DFT results

1. Tb4RuTe (Pnma): r²SCAN (remark: 4f moments left out) magnetic moment 0.00 μB per atom
2. TaIr5 (Cmmm): r²SCAN+rVV10 magnetic moment 0.00 μB per atom